## S$_3$Se$_3$Sn$_2$Zr (P3m1), +1.5% [11$\bar{2}$0] uniaxial strain
GW (G0W0@r2SCAN) results
calculated E$_g$^dir: 2.093 eV